Computed values

Compound & Symmetry & Method & Result \\
\hline
SnSiO4 & P-3m1 & hybrid DFT (HSE06) & theoretical smallest direct gap 3.647 eV \\
Ru2CoNiSi8 & P2/m & DFT-LDA & lattice constant a 6.559 Å; lattice constant b 3.783 Å; lattice constant c 6.912 Å; density 5.558 g/cm³; mean distance to the nearest neighbour 2.305 Å; β of the conventional cell 108.5 ° \\